Relaxed structures from a DFT study of Ni(tmeda) adsorbed on Al-terminated NiAl(100)

They can include metastable forms and reference structures, such as a clean host or a free molecule. Learned potentials proposed many of the starting structures, and made any amorphous part.

A slab (Al48C6H16N2Ni37), relaxed in rev-vdW-DF2 with the first 48 atoms held:
109
Lattice="10.3862 0 0 -3.9947 9.5872 0 0 0 27.5" pbc="T T F"
Al 1.997 0.4 6
Al 5.992 1.198 6
Al -0.399 1.997 6
Al 3.595 2.796 6
Al 7.59 3.595 6
Al 1.198 4.394 6
Al 5.193 5.193 6
Al -1.198 5.992 6
Al 2.796 6.791 6
Al 6.791 7.59 6
Al 0.399 8.389 6
Al 4.394 9.188 6
Ni 0 0 7.44
Ni 3.995 0.799 7.44
Ni 7.989 1.598 7.44
Ni 1.598 2.397 7.44
Ni 5.593 3.196 7.44
Ni -0.799 3.995 7.44
Ni 3.196 4.794 7.44
Ni 7.19 5.593 7.44
Ni 0.799 6.392 7.44
Ni 4.794 7.19 7.44
Ni -1.598 7.989 7.44
Ni 2.397 8.788 7.44
Al 1.997 0.4 8.881
Al 5.992 1.198 8.881
Al -0.399 1.997 8.881
Al 3.595 2.796 8.881
Al 7.59 3.595 8.881
Al 1.198 4.394 8.881
Al 5.193 5.193 8.881
Al -1.198 5.992 8.881
Al 2.796 6.791 8.881
Al 6.791 7.59 8.881
Al 0.399 8.389 8.881
Al 4.394 9.188 8.881
Ni 0 0 10.321
Ni 3.995 0.799 10.321
Ni 7.989 1.598 10.321
Ni 1.598 2.397 10.321
Ni 5.593 3.196 10.321
Ni -0.799 3.995 10.321
Ni 3.196 4.794 10.321
Ni 7.19 5.593 10.321
Ni 0.799 6.392 10.321
Ni 4.794 7.19 10.321
Ni -1.598 7.989 10.321
Ni 2.397 8.788 10.321
Al -1.204 5.989 11.733
Al 1.958 0.407 11.767
Al 6.014 1.181 11.784
Al -0.395 1.983 11.797
Al 3.6 2.795 11.766
Al 7.596 3.57 11.767
Al 1.198 4.384 11.756
Al 5.183 5.223 11.792
Al 2.81 6.811 11.779
Al 6.758 7.611 11.786
Al 0.435 8.393 11.762
Al 4.398 9.177 11.813
Ni 3.954 0.78 13.143
Ni 7.209 5.606 13.143
Ni -1.584 7.992 13.147
Ni 5.587 3.214 13.184
Ni -0.801 4.02 13.199
Ni 3.182 4.773 13.194
Ni 0.751 6.382 13.159
Ni 8.012 1.553 13.33
Ni 1.657 2.421 13.252
Ni 4.779 7.2 13.4
Ni 2.459 8.796 13.387
Ni 6.375 9.567 13.372
Al 2.039 0.389 14.624
Al 5.894 1.201 14.588
Al -0.347 2.063 14.614
Al 7.616 3.646 14.593
Al 1.18 4.412 14.634
Al -1.202 6.018 14.621
Al 2.709 6.71 14.563
Al 6.87 7.53 14.639
Al 0.369 8.377 14.608
Al 3.605 2.797 14.731
Al 5.212 5.18 14.713
Al 4.417 9.208 14.809
Ni 5.702 3.144 15.865
H 6.34 0.357 16.963
H 8.285 2.249 17.036
H 4.706 7.086 17.041
H 2.971 7.519 17.14
N 4.306 9.174 17.074
H 6.364 8.775 17.33
H 9.954 0.914 17.35
C 3.982 7.783 17.487
C 7.21 0.454 17.639
H 7.728 4.514 17.645
C 5.622 9.508 17.677
C 7.58 1.922 17.819
N 6.413 2.852 17.751
H 6.065 4.899 18.149
H 4.886 1.451 18.237
C 6.879 4.171 18.25
H 6.922 0.023 18.616
C 5.304 2.389 18.619
H 4.509 3.145 18.599
H 4.013 7.705 18.589
H 8.075 2.061 18.803
H 5.555 9.472 18.78
H 7.185 4.089 19.313
H 5.656 2.253 19.662

A slab (Al48C6H16N2Ni37), relaxed in rev-vdW-DF2 with the first 48 atoms held:
109
Lattice="10.3862 0 0 -3.9947 9.5872 0 0 0 27.5" pbc="T T F"
Al 1.997 0.4 6
Al 5.992 1.198 6
Al -0.399 1.997 6
Al 3.595 2.796 6
Al 7.59 3.595 6
Al 1.198 4.394 6
Al 5.193 5.193 6
Al -1.198 5.992 6
Al 2.796 6.791 6
Al 6.791 7.59 6
Al 0.399 8.389 6
Al 4.394 9.188 6
Ni 0 0 7.44
Ni 3.995 0.799 7.44
Ni 7.989 1.598 7.44
Ni 1.598 2.397 7.44
Ni 5.593 3.196 7.44
Ni -0.799 3.995 7.44
Ni 3.196 4.794 7.44
Ni 7.19 5.593 7.44
Ni 0.799 6.392 7.44
Ni 4.794 7.19 7.44
Ni -1.598 7.989 7.44
Ni 2.397 8.788 7.44
Al 1.997 0.4 8.881
Al 5.992 1.198 8.881
Al -0.399 1.997 8.881
Al 3.595 2.796 8.881
Al 7.59 3.595 8.881
Al 1.198 4.394 8.881
Al 5.193 5.193 8.881
Al -1.198 5.992 8.881
Al 2.796 6.791 8.881
Al 6.791 7.59 8.881
Al 0.399 8.389 8.881
Al 4.394 9.188 8.881
Ni 0 0 10.321
Ni 3.995 0.799 10.321
Ni 7.989 1.598 10.321
Ni 1.598 2.397 10.321
Ni 5.593 3.196 10.321
Ni -0.799 3.995 10.321
Ni 3.196 4.794 10.321
Ni 7.19 5.593 10.321
Ni 0.799 6.392 10.321
Ni 4.794 7.19 10.321
Ni -1.598 7.989 10.321
Ni 2.397 8.788 10.321
Al 0.403 8.395 11.735
Al 1.97 0.427 11.78
Al 6.02 1.199 11.776
Al -0.383 2.001 11.815
Al 3.56 2.793 11.796
Al 7.612 3.58 11.774
Al 1.185 4.375 11.785
Al 5.194 5.183 11.756
Al -1.187 5.96 11.764
Al 2.797 6.799 11.758
Al 6.772 7.625 11.765
Al 4.407 9.189 11.79
Ni 4.009 0.785 13.143
Ni 7.191 5.634 13.145
Ni -1.592 7.977 13.139
Ni 5.566 3.177 13.188
Ni 3.199 4.81 13.184
Ni 0.786 6.435 13.178
Ni 4.787 7.137 13.216
Ni 2.37 8.794 13.219
Ni 8.035 1.576 13.314
Ni 0.01 0.036 13.374
Ni 1.589 2.418 13.431
Ni -0.772 3.955 13.376
Al 7.557 3.659 14.541
Al 2.094 0.35 14.592
Al 1.247 4.508 14.604
Al -1.211 6.033 14.629
Al 2.779 6.8 14.631
Al 6.812 7.557 14.616
Al 0.373 8.39 14.616
Al 4.357 9.104 14.61
Al 5.954 1.163 14.681
Al 5.184 5.194 14.654
Al -0.418 1.99 14.801
Al 3.619 2.784 14.757
Ni 5.7 3.204 15.872
H 7.845 1.472 16.864
H 1.108 0.568 17.121
N -0.494 1.965 17.058
H 8.288 4.135 17.13
H 5.872 9.424 17.135
H 1.383 2.896 17.306
H 0.012 4.029 17.297
C 0.085 0.673 17.513
C 8.483 2.004 17.593
C 0.346 3.042 17.642
H 6.475 5.552 17.622
N 6.423 3.439 17.767
C 7.913 3.397 17.857
H 4.909 4.872 18.137
C 5.998 4.78 18.24
H 6.05 1.409 18.284
H 8.474 1.427 18.534
H 0.111 0.648 18.618
C 5.81 2.415 18.647
H 4.72 2.535 18.61
H 0.312 2.998 18.746
H 8.21 3.741 18.87
H 6.29 4.919 19.302
H 6.161 2.538 19.692
